Relaxed structures from a DFT study of these cases:
- N on Ge's site with added H near the interface of pseudomorphic Si0.5Ge0.5 on Si(001)
- N on Ge's site near the interface of pseudomorphic Si0.5Ge0.5 on Si(001)

They can include metastable forms and reference structures, such as a clean host or a free molecule. Learned potentials proposed many of the starting structures, and made any amorphous part.

A periodic cell (Ge59HNSi180, charge -2), relaxed in r2SCAN:
241
Lattice="12.174 0 0 0 12.174 0 0 0 33.1968" pbc="T T T"
Ge 7.905 0.598 0.695
Si 11.586 1.822 0.683
Si 3.039 3.028 0.734
Si 6.669 4.265 0.676
Ge 10.339 5.473 0.677
Ge 1.828 6.674 0.72
Si 5.46 7.966 0.69
Ge 9.116 9.161 0.704
Ge 0.621 10.316 0.705
Si 4.263 11.576 0.727
Ge 0.022 0.026 2.118
Si 3.65 1.212 2.11
Ge 7.248 2.453 2.113
Ge 10.991 3.63 2.109
Si 2.408 4.822 2.116
Ge 6.067 6.109 2.051
Ge 9.777 7.318 2.137
Si 1.221 8.501 2.125
Si 4.888 9.765 2.093
Si 8.481 10.961 2.122
Si 1.865 0.622 3.515
Si 5.441 1.79 3.515
Ge 9.121 3.043 3.529
Si 0.623 4.263 3.527
Ge 4.224 5.481 3.501
Ge 7.888 6.725 3.528
Si 11.632 7.881 3.519
Ge 3.052 9.155 3.503
Si 6.684 10.358 3.499
Ge 10.313 11.559 3.509
Ge 1.222 2.43 4.945
Ge 4.859 3.621 4.935
Si 0.021 6.07 4.895
Si 3.641 7.317 4.897
Si 7.274 8.559 4.89
Ge 10.989 9.703 4.902
Si 2.47 11.011 4.897
Si 6.085 12.163 4.885
Ge 9.718 1.21 4.995
Ge 8.492 4.875 4.97
Si 7.837 0.613 6.324
Ge 1.848 6.668 6.312
Ge 5.461 7.915 6.292
Ge 9.111 9.087 6.303
Ge 0.648 10.423 6.317
Si 4.28 11.588 6.266
Si 11.571 1.817 6.371
Si 3.042 3.055 6.36
Si 6.673 4.224 6.351
Ge 10.39 5.48 6.352
Ge 3.676 1.204 7.72
Si 7.248 2.416 7.709
Si 10.987 3.624 7.726
Si 2.468 4.851 7.738
Ge 6.068 6.061 7.745
Si 9.713 7.292 7.748
Ge 1.2 8.537 7.732
Ge 4.849 9.784 7.721
Ge 8.54 10.977 7.709
Si 0.007 0.031 7.77
Si 1.84 0.609 9.119
Ge 9.107 3.022 9.06
Ge 0.639 4.245 9.137
Si 7.908 6.703 9.102
Si 10.371 11.537 9.114
Si 5.475 1.875 9.151
Si 4.245 5.44 9.156
Ge 11.527 7.908 9.166
Ge 3.024 9.148 9.197
Ge 6.703 10.382 9.17
Ge 9.772 1.179 10.499
Si 1.275 2.387 10.506
Ge 8.548 4.907 10.484
Si 12.139 6.061 10.531
Si 10.91 9.755 10.545
Si 2.397 11.011 10.539
Ge 6.134 0.094 10.595
Si 4.83 3.646 10.563
Ge 3.627 7.241 10.598
Ge 7.309 8.491 10.569
Ge 11.582 1.975 11.876
Si 3.007 3.053 11.95
Ge 6.712 4.233 11.934
Si 1.747 6.61 11.947
Ge 0.563 10.409 11.944
Ge 4.223 11.626 11.948
Si 7.998 0.655 12.001
Ge 10.44 5.213 11.962
Si 5.471 7.873 11.966
Si 9.139 9.141 11.966
Si 12.15 0.105 13.307
Ge 9.689 7.199 13.276
Ge 1.175 8.483 13.314
Ge 4.878 9.732 13.326
Si 8.588 10.983 13.332
Si 3.713 1.304 13.351
Si 7.579 2.524 13.388
H 11.076 3.268 13.433
Si 2.174 4.772 13.378
Ge 5.979 6.041 13.41
N 10.95 3.652 14.396
Ge 1.843 0.658 14.707
Ge 5.621 1.895 14.736
Ge 6.744 10.395 14.74
Si 10.389 11.6 14.724
Si 4.064 5.408 14.757
Si 7.876 6.657 14.754
Ge 11.478 7.934 14.765
Ge 3.033 9.077 14.763
Si 9.353 3.177 14.933
Si 0.351 4.207 14.915
Si 4.854 3.679 16.15
Si 10.935 9.8 16.143
Si 6.095 0.026 16.165
Ge 9.721 1.203 16.194
Ge 1.227 2.452 16.231
Si 8.498 4.922 16.213
Ge 12.146 6.121 16.235
Si 3.626 7.244 16.166
Ge 7.311 8.498 16.157
Ge 2.426 10.968 16.161
Si 6.665 4.286 17.534
Si 5.442 7.893 17.529
Si 9.146 9.159 17.544
Si 0.572 10.358 17.544
Si 4.282 11.583 17.535
Si 7.877 0.597 17.573
Si 11.558 1.804 17.605
Si 3.093 3.049 17.573
Si 10.298 5.508 17.608
Si 1.839 6.709 17.585
Si 3.666 1.214 18.922
Si 7.283 2.451 18.9
Si 10.935 3.656 18.927
Si 2.444 4.87 18.925
Si 6.073 6.098 18.916
Si 9.73 7.346 18.941
Si 1.206 8.542 18.916
Si 4.859 9.737 18.887
Si 8.504 10.954 18.925
Si 12.166 12.161 18.946
Si 1.83 0.608 20.279
Si 5.479 1.832 20.284
Si 9.108 3.049 20.277
Si 0.602 4.264 20.272
Si 4.258 5.487 20.289
Si 7.897 6.717 20.279
Si 11.565 7.927 20.29
Si 3.037 9.151 20.268
Si 6.678 10.335 20.273
Si 10.331 11.563 20.29
Si 9.722 1.222 21.639
Si 1.212 2.438 21.633
Si 4.864 3.658 21.645
Si 8.509 4.881 21.633
Si 12.172 6.091 21.637
Si 3.643 7.321 21.634
Si 2.434 10.964 21.646
Si 6.083 12.172 21.634
Si 7.287 8.527 21.651
Si 10.947 9.745 21.652
Si 7.904 0.606 23.001
Si 11.556 1.831 22.992
Si 3.035 3.05 22.998
Si 6.69 4.268 23.002
Si 10.34 5.483 22.993
Si 1.821 6.705 22.997
Si 5.464 7.919 23.007
Si 9.12 9.131 23.007
Si 0.603 10.358 23.003
Si 4.26 11.572 23.002
Si 12.166 0.009 24.36
Si 3.647 1.225 24.357
Si 7.299 2.437 24.357
Si 10.95 3.657 24.355
Si 2.429 4.877 24.356
Si 6.077 6.091 24.362
Si 9.732 7.304 24.362
Si 1.209 8.528 24.36
Si 4.863 9.746 24.363
Si 8.515 10.958 24.365
Si 1.82 0.619 25.717
Si 5.473 1.831 25.717
Si 9.126 3.044 25.717
Si 0.601 4.271 25.716
Si 4.253 5.479 25.72
Si 7.907 6.696 25.722
Si 11.558 7.918 25.722
Si 3.035 9.136 25.718
Si 6.689 10.349 25.723
Si 10.341 11.57 25.723
Si 6.08 0.004 27.078
Si 9.734 1.222 27.084
Si 1.212 2.446 27.077
Si 4.865 3.654 27.081
Si 8.516 4.867 27.081
Si 12.167 6.093 27.082
Si 3.643 7.307 27.076
Si 7.298 8.522 27.082
Si 10.949 9.744 27.083
Si 2.428 10.965 27.075
Si 7.904 0.612 28.44
Si 11.564 1.832 28.439
Si 3.039 3.05 28.439
Si 6.691 4.258 28.443
Si 10.341 5.48 28.441
Si 1.822 6.703 28.441
Si 5.47 7.91 28.434
Si 9.122 9.135 28.443
Si 0.606 10.357 28.436
Si 4.253 11.569 28.436
Si 0.006 0.008 29.8
Si 3.644 1.22 29.797
Si 7.294 2.431 29.807
Si 10.955 3.654 29.802
Si 2.435 4.877 29.801
Si 6.076 6.084 29.797
Si 9.726 7.305 29.8
Si 1.214 8.534 29.797
Si 4.863 9.737 29.788
Si 8.514 10.964 29.803
Si 11.558 7.92 31.146
Si 1.832 0.609 31.172
Si 5.46 1.829 31.166
Si 9.127 3.039 31.159
Si 0.614 4.257 31.159
Si 4.257 5.481 31.171
Si 7.895 6.697 31.16
Si 3.044 9.136 31.158
Si 6.681 10.351 31.153
Si 10.351 11.576 31.151
Si 9.764 1.223 32.521
Si 1.231 2.438 32.535
Si 4.842 3.649 32.538
Si 8.483 4.856 32.508
Si 0 6.093 32.49
Si 3.664 7.32 32.522
Si 7.275 8.525 32.514
Si 10.954 9.747 32.496
Si 2.467 10.961 32.529
Si 6.053 12.167 32.514

A periodic cell (Ge59HNSi180, charge -2), relaxed in r2SCAN:
241
Lattice="12.174 0 0 0 12.174 0 0 0 33.1968" pbc="T T T"
Ge 7.92 0.575 0.711
Si 11.601 1.797 0.695
Si 6.682 4.245 0.685
Ge 10.355 5.449 0.681
Ge 1.845 6.65 0.734
Si 5.478 7.946 0.705
Ge 9.131 9.142 0.715
Ge 0.642 10.289 0.722
Si 4.281 11.553 0.747
Si 3.053 3 0.753
Si 3.661 1.182 2.138
Ge 7.258 2.432 2.124
Ge 11.006 3.606 2.117
Si 2.425 4.795 2.134
Ge 6.082 6.084 2.067
Ge 9.797 7.292 2.143
Si 1.245 8.471 2.148
Si 4.909 9.74 2.117
Si 8.497 10.935 2.143
Ge 0.038 12.171 2.134
Si 1.876 0.575 3.544
Si 5.457 1.768 3.537
Ge 9.137 3.014 3.538
Si 0.638 4.229 3.538
Ge 4.243 5.451 3.523
Ge 7.911 6.692 3.536
Si 11.649 7.844 3.531
Ge 3.081 9.112 3.534
Si 6.706 10.329 3.528
Ge 10.333 11.524 3.529
Si 0.037 6.032 4.906
Si 3.675 7.273 4.938
Si 7.299 8.516 4.907
Ge 11.003 9.656 4.92
Si 2.478 10.953 4.933
Si 6.107 12.143 4.906
Ge 9.737 1.182 5.006
Ge 1.236 2.397 4.959
Ge 4.876 3.596 4.966
Ge 8.511 4.842 4.983
Si 7.867 0.586 6.348
Ge 1.859 6.624 6.331
Ge 5.514 7.855 6.333
Ge 9.134 9.024 6.332
Si 4.301 11.549 6.274
Si 11.591 1.778 6.389
Si 3.048 3.026 6.383
Si 6.705 4.189 6.378
Ge 10.412 5.438 6.368
Ge 0.655 10.34 6.361
Ge 3.704 1.17 7.723
Si 7.283 2.39 7.743
Si 11.009 3.586 7.745
Ge 4.875 9.742 7.718
Ge 8.551 10.923 7.705
Si 2.475 4.821 7.77
Ge 6.137 6.003 7.816
Si 9.737 7.225 7.792
Ge 1.195 8.442 7.802
Si 0.029 12.155 7.772
Si 1.876 0.545 9.107
Ge 9.156 2.976 9.106
Si 10.396 11.446 9.09
Si 5.497 1.841 9.16
Ge 0.644 4.189 9.185
Si 4.263 5.414 9.167
Si 7.995 6.624 9.212
Ge 3.055 9.111 9.189
Ge 6.722 10.338 9.172
Ge 11.514 7.78 9.275
Ge 9.751 1.068 10.472
Si 1.34 2.326 10.494
Si 2.436 10.963 10.534
Ge 6.142 0.053 10.595
Si 4.83 3.616 10.553
Ge 3.673 7.232 10.593
Ge 7.33 8.462 10.59
Si 10.934 9.697 10.561
Ge 8.607 4.788 10.652
Si 0.015 5.936 10.705
Ge 11.677 1.628 11.779
Ge 0.615 10.324 11.923
Si 7.988 0.634 12.008
Si 3.03 3.035 11.959
Ge 6.658 4.213 11.966
Si 1.834 6.616 11.98
Si 5.489 7.874 11.982
Si 9.137 9.173 11.969
Ge 4.236 11.607 11.955
Ge 10.411 5.353 12.293
H 11.244 2.86 12.546
Ge 1.21 8.461 13.344
Ge 4.893 9.731 13.341
Si 3.727 1.288 13.351
Si 7.54 2.51 13.367
Si 2.233 4.784 13.367
Ge 5.982 6.053 13.425
Ge 9.655 7.359 13.43
Si 8.588 10.991 13.358
Si 0.041 12.127 13.35
N 10.779 4.217 13.916
Ge 1.86 0.667 14.715
Ge 5.609 1.903 14.748
Si 9.392 3.366 14.676
Si 0.228 4.34 14.667
Si 10.391 11.622 14.733
Si 4.08 5.427 14.78
Si 7.833 6.698 14.817
Ge 11.52 8.005 14.833
Ge 3.051 9.101 14.787
Ge 6.741 10.418 14.76
Ge 9.787 1.371 16.043
Ge 1.103 2.546 16.078
Si 6.104 0.057 16.174
Si 4.847 3.694 16.154
Si 8.502 4.926 16.184
Ge 12.155 6.124 16.215
Si 3.63 7.264 16.183
Ge 7.293 8.546 16.201
Si 10.94 9.861 16.193
Ge 2.441 10.995 16.185
Si 7.935 0.698 17.482
Si 3.007 3.099 17.486
Si 6.668 4.301 17.523
Si 4.294 11.617 17.548
Si 11.555 1.859 17.57
Si 10.297 5.525 17.585
Si 1.834 6.73 17.582
Si 5.433 7.923 17.556
Si 9.15 9.191 17.563
Si 0.586 10.398 17.57
Si 12.166 0.042 18.93
Si 3.622 1.271 18.873
Si 7.292 2.478 18.883
Si 10.934 3.687 18.918
Si 2.434 4.889 18.911
Si 6.083 6.116 18.912
Si 9.736 7.361 18.933
Si 1.205 8.563 18.918
Si 4.857 9.772 18.901
Si 8.527 11.036 18.878
Si 5.46 1.866 20.242
Si 6.699 10.392 20.242
Si 1.827 0.645 20.272
Si 9.111 3.074 20.272
Si 0.6 4.287 20.27
Si 4.259 5.499 20.273
Si 7.905 6.737 20.276
Si 11.566 7.944 20.29
Si 3.037 9.172 20.274
Si 10.338 11.603 20.277
Si 6.071 0.034 21.61
Si 9.725 1.249 21.638
Si 1.211 2.463 21.635
Si 4.868 3.676 21.634
Si 8.515 4.903 21.633
Si 0 6.111 21.64
Si 3.648 7.333 21.626
Si 7.3 8.568 21.626
Si 10.948 9.772 21.639
Si 2.43 10.991 21.637
Si 7.897 0.629 22.987
Si 11.559 1.849 22.995
Si 3.041 3.066 22.993
Si 6.694 4.283 22.996
Si 10.346 5.499 22.996
Si 1.829 6.718 22.995
Si 5.476 7.943 22.987
Si 9.126 9.153 22.998
Si 0.604 10.376 22.996
Si 4.26 11.591 22.99
Si 12.168 0.022 24.36
Si 3.65 1.238 24.355
Si 7.301 2.452 24.355
Si 10.955 3.671 24.36
Si 2.436 4.889 24.357
Si 6.086 6.111 24.352
Si 9.736 7.322 24.358
Si 1.214 8.543 24.354
Si 4.866 9.761 24.353
Si 8.513 10.977 24.355
Si 1.827 0.625 25.718
Si 5.479 1.838 25.718
Si 9.132 3.051 25.72
Si 0.611 4.277 25.72
Si 4.265 5.491 25.718
Si 7.914 6.705 25.72
Si 11.566 7.927 25.72
Si 3.043 9.145 25.716
Si 6.694 10.357 25.719
Si 10.343 11.579 25.72
Si 6.086 0.007 27.079
Si 9.74 1.225 27.086
Si 1.221 2.449 27.081
Si 4.874 3.66 27.08
Si 8.522 4.873 27.083
Si 0.001 6.099 27.084
Si 3.651 7.314 27.076
Si 7.304 8.527 27.082
Si 10.955 9.75 27.082
Si 2.436 10.969 27.076
Si 7.913 0.608 28.443
Si 11.574 1.829 28.443
Si 3.051 3.048 28.443
Si 6.701 4.255 28.447
Si 10.352 5.477 28.444
Si 1.831 6.702 28.445
Si 5.479 7.907 28.439
Si 9.131 9.132 28.446
Si 0.615 10.356 28.439
Si 4.263 11.567 28.44
Si 0.017 0.004 29.808
Si 3.655 1.216 29.805
Si 7.304 2.424 29.813
Si 10.965 3.648 29.809
Si 2.445 4.873 29.807
Si 6.085 6.078 29.805
Si 9.736 7.299 29.805
Si 1.225 8.531 29.804
Si 4.873 9.733 29.795
Si 8.524 10.958 29.809
Si 1.845 0.597 31.183
Si 5.474 1.816 31.177
Si 9.139 3.025 31.167
Si 0.628 4.244 31.167
Si 4.268 5.468 31.183
Si 7.907 6.686 31.167
Si 11.571 7.908 31.155
Si 3.058 9.125 31.169
Si 6.693 10.339 31.162
Si 10.364 11.563 31.16
Si 9.776 1.207 32.532
Si 1.244 2.423 32.547
Si 8.493 4.841 32.514
Si 0.016 6.078 32.498
Si 3.678 7.305 32.534
Si 7.288 8.51 32.523
Si 10.969 9.733 32.509
Si 2.484 10.946 32.543
Si 6.065 12.15 32.528
Si 4.852 3.629 32.551

A periodic cell (Ge59HNSi180, charge -2), relaxed in r2SCAN:
241
Lattice="12.174 0 0 0 12.174 0 0 0 33.1968" pbc="T T T"
Ge 7.914 0.601 0.695
Si 11.594 1.824 0.683
Si 3.047 3.03 0.736
Si 6.678 4.271 0.678
Ge 10.347 5.477 0.678
Ge 1.835 6.677 0.722
Si 5.468 7.97 0.692
Ge 9.124 9.165 0.704
Ge 0.632 10.316 0.706
Si 4.272 11.579 0.729
Ge 0.035 0.027 2.116
Si 3.66 1.215 2.112
Ge 7.262 2.459 2.11
Ge 11.004 3.634 2.107
Si 2.418 4.825 2.117
Ge 6.08 6.116 2.055
Ge 9.79 7.324 2.138
Si 1.234 8.504 2.13
Si 4.9 9.769 2.095
Si 8.491 10.965 2.124
Si 1.875 0.623 3.517
Si 5.457 1.797 3.51
Ge 9.136 3.048 3.527
Si 0.634 4.266 3.527
Ge 4.236 5.486 3.5
Ge 7.902 6.737 3.531
Si 11.643 7.887 3.522
Ge 3.066 9.16 3.508
Si 6.695 10.364 3.502
Ge 10.327 11.562 3.506
Si 6.097 -0.001 4.882
Ge 1.235 2.433 4.943
Ge 4.876 3.625 4.93
Si 0.034 6.075 4.893
Si 3.661 7.321 4.899
Si 7.295 8.573 4.899
Ge 11.003 9.71 4.905
Si 2.48 11.013 4.903
Ge 9.739 1.214 4.988
Ge 8.511 4.883 4.965
Si 7.86 0.613 6.311
Si 6.695 4.229 6.342
Ge 1.862 6.678 6.307
Ge 5.484 7.919 6.295
Ge 9.132 9.103 6.319
Ge 0.657 10.428 6.328
Si 4.29 11.606 6.262
Si 11.587 1.823 6.372
Si 3.06 3.06 6.351
Ge 10.407 5.486 6.353
Ge 3.676 1.216 7.727
Si 7.278 2.416 7.685
Si 11.003 3.631 7.726
Si 2.492 4.86 7.722
Ge 6.109 6.062 7.747
Ge 1.211 8.537 7.739
Ge 4.872 9.801 7.704
Ge 8.566 11.002 7.725
Si 0.019 0.041 7.78
Si 9.734 7.298 7.754
Si 1.835 0.64 9.14
Si 5.512 1.864 9.117
Ge 9.123 3.015 9.055
Ge 0.669 4.256 9.12
Si 4.27 5.451 9.134
Si 7.948 6.69 9.123
Si 10.392 11.569 9.148
Ge 11.54 7.91 9.184
Ge 3.042 9.191 9.172
Ge 6.722 10.38 9.163
Ge 9.813 1.224 10.546
Si 1.243 2.419 10.536
Si 4.897 3.647 10.506
Ge 8.611 4.888 10.508
Si 12.159 6.044 10.536
Ge 3.681 7.29 10.544
Si 2.398 11.034 10.542
Ge 6.146 0.088 10.582
Ge 7.339 8.492 10.566
Si 10.921 9.764 10.553
Si 3.086 3.024 11.866
Ge 6.742 4.221 11.924
Si 1.788 6.715 11.871
Ge 0.545 10.488 11.95
Ge 4.233 11.633 11.943
Si 8.006 0.627 11.991
Ge 11.523 2.214 12.006
Ge 10.536 5.059 12.016
Si 5.499 7.885 11.958
Si 9.169 9.1 11.975
Si 2.53 4.905 13.155
Si 12.102 0.201 13.323
Ge 9.727 7.123 13.274
Ge 1.179 8.539 13.309
Ge 4.891 9.738 13.322
Si 8.6 10.954 13.331
Si 3.707 1.306 13.351
Si 7.525 2.476 13.377
Ge 6.044 6.053 13.389
H 1.182 4.429 13.872
N 10.83 3.581 14.449
Ge 1.831 0.65 14.692
Ge 5.597 1.875 14.744
Ge 11.484 7.94 14.748
Ge 6.751 10.389 14.743
Si 10.377 11.598 14.736
Si 4.168 5.442 14.782
Si 7.91 6.645 14.768
Ge 3.044 9.09 14.758
Si 9.277 3.12 14.901
Si 0.046 4.088 15.137
Si 10.931 9.793 16.141
Si 6.084 0.012 16.173
Ge 9.674 1.179 16.205
Si 4.852 3.662 16.16
Si 8.461 4.88 16.208
Ge 12.128 6.151 16.246
Si 3.627 7.261 16.169
Ge 7.312 8.49 16.157
Ge 2.419 10.969 16.162
Ge 1.219 2.395 16.256
Si 5.443 7.895 17.537
Si 9.141 9.152 17.548
Si 0.565 10.35 17.543
Si 4.271 11.579 17.54
Si 7.852 0.578 17.597
Si 11.521 1.777 17.612
Si 3.077 3.055 17.578
Si 6.645 4.281 17.556
Si 10.266 5.495 17.601
Si 1.841 6.699 17.585
Si 3.655 1.214 18.923
Si 7.269 2.442 18.912
Si 10.925 3.648 18.923
Si 2.433 4.868 18.936
Si 6.055 6.096 18.929
Si 9.713 7.332 18.942
Si 1.201 8.534 18.914
Si 4.85 9.735 18.894
Si 8.49 10.937 18.939
Si 12.148 12.145 18.954
Si 1.817 0.604 20.278
Si 5.466 1.828 20.293
Si 9.1 3.043 20.28
Si 0.588 4.257 20.274
Si 4.245 5.486 20.301
Si 7.884 6.711 20.287
Si 11.554 7.916 20.285
Si 3.028 9.145 20.272
Si 6.667 10.325 20.285
Si 10.317 11.55 20.3
Si 9.716 1.217 21.643
Si 1.203 2.433 21.636
Si 8.501 4.875 21.637
Si 12.163 6.085 21.639
Si 3.632 7.318 21.644
Si 2.425 10.961 21.647
Si 6.074 12.166 21.64
Si 4.855 3.655 21.653
Si 7.277 8.518 21.662
Si 10.939 9.732 21.656
Si 7.897 0.602 23.005
Si 11.55 1.827 22.996
Si 3.026 3.046 23.003
Si 6.683 4.263 23.007
Si 10.333 5.479 22.996
Si 1.81 6.701 23.002
Si 5.455 7.913 23.016
Si 9.113 9.123 23.013
Si 0.596 10.352 23.005
Si 4.251 11.567 23.006
Si 12.161 0.005 24.362
Si 3.641 1.221 24.361
Si 7.294 2.433 24.361
Si 10.945 3.654 24.358
Si 2.423 4.874 24.36
Si 6.072 6.086 24.369
Si 9.728 7.299 24.368
Si 1.203 8.525 24.364
Si 4.857 9.743 24.368
Si 8.512 10.954 24.368
Si 1.816 0.615 25.72
Si 5.469 1.827 25.721
Si 9.123 3.042 25.721
Si 0.597 4.268 25.72
Si 4.249 5.475 25.725
Si 7.903 6.692 25.727
Si 11.554 7.916 25.727
Si 3.031 9.133 25.723
Si 6.686 10.347 25.726
Si 10.338 11.568 25.726
Si 6.08 0.002 27.082
Si 9.733 1.22 27.086
Si 1.211 2.443 27.08
Si 4.864 3.651 27.085
Si 8.515 4.865 27.084
Si 12.167 6.092 27.086
Si 3.642 7.305 27.08
Si 7.298 8.521 27.085
Si 10.949 9.743 27.086
Si 2.427 10.963 27.078
Si 7.905 0.611 28.443
Si 11.564 1.831 28.441
Si 3.038 3.048 28.443
Si 6.691 4.256 28.446
Si 10.341 5.479 28.444
Si 1.822 6.702 28.445
Si 5.47 7.908 28.437
Si 9.122 9.134 28.446
Si 0.606 10.356 28.439
Si 4.254 11.568 28.439
Si 0.01 0.009 29.802
Si 3.648 1.22 29.8
Si 7.298 2.431 29.81
Si 10.958 3.654 29.805
Si 2.438 4.877 29.804
Si 6.079 6.083 29.8
Si 9.729 7.305 29.802
Si 1.218 8.534 29.799
Si 4.867 9.737 29.79
Si 8.518 10.964 29.805
Si 11.562 7.921 31.148
Si 1.836 0.61 31.174
Si 5.465 1.831 31.169
Si 9.132 3.04 31.162
Si 0.618 4.258 31.161
Si 4.261 5.482 31.174
Si 7.899 6.699 31.162
Si 3.049 9.136 31.16
Si 6.685 10.352 31.155
Si 10.357 11.577 31.153
Si 9.772 1.225 32.522
Si 1.239 2.44 32.535
Si 4.85 3.652 32.542
Si 8.49 4.859 32.509
Si 0.007 6.095 32.492
Si 3.67 7.322 32.524
Si 7.282 8.528 32.515
Si 10.962 9.749 32.498
Si 2.476 10.962 32.531
Si 6.06 12.169 32.516
